Crystal & System & Functional & Remark & O 1s binding energy shift without final-state effects, relative to the O average in the defect-free film [eV] & Change in the atom's initial-state O 1s binding energy on introducing the defect [eV] \\
\hline
amorphous oxide of In and Zn in the atomic ratio 2:1 & O atom (bonded to 3 In; 3.56 Å from the defect) at interstitial H (charge -1; as H on metal; nearest metals Zn at 1.7 Å, In at 2.0 Å, Zn at 2.5 Å, In at 3.1 Å and In at 3.3 Å) & r²SCAN & not checked against measurements; a learned potential made the glass; usually not the lowest form at this charge; includes a lasting rearrangement of the glass; without the cell's charged background, about 0.2 eV higher per unit of positive charge; with the core hole its sign may differ & -0.06 & 0.04 \\
amorphous indium gallium zinc oxide with an atomic ratio of In:Ga:Zn = 1:4:1 & O atom (bonded to 1 In and 2 Ga; 2.60 Å from the defect) at interstitial H (charge -1; as H on metal; nearest metals In at 1.9 Å, Ga at 1.9 Å, Zn at 2.6 Å, Ga at 2.8 Å and Zn at 3.1 Å) & r²SCAN & not checked against measurements; a learned potential made the glass; usually not the lowest form at this charge; includes a lasting rearrangement of the glass; without the cell's charged background, about 0.2 eV higher per unit of positive charge; with the core hole its sign may differ & -0.09 & -0.11 \\
amorphous oxide of Ga and Zn in the atomic ratio 1:2 & O atom (bonded to 1 Ga and 2 Zn; 2.95 Å from the defect) at an O vacancy (charge 0; the missing O was bonded to 1 Ga and 2 Zn; nearest metals Zn at 1.6 Å, Zn at 1.6 Å, Ga at 1.6 Å, Zn at 3.3 Å and Zn at 3.4 Å) & r²SCAN & not checked against measurements; a learned potential made the glass; with the core hole its sign may differ & -0.71 & -0.22 \\
amorphous oxide of In and Ga in the atomic ratio 1:2 & O atom (bonded to 3 Ga; 2.69 Å from the defect) at interstitial H (charge -1; as H on metal; nearest metals Ga at 1.6 Å, Ga at 1.8 Å, Ga at 2.9 Å, Ga at 3.1 Å and In at 3.2 Å) & r²SCAN & not checked against measurements; a learned potential made the glass; usually not the lowest form at this charge; includes a lasting rearrangement of the glass; without the cell's charged background, about 0.2 eV higher per unit of positive charge; with the core hole its sign may differ & 0.37 & -0.20 \\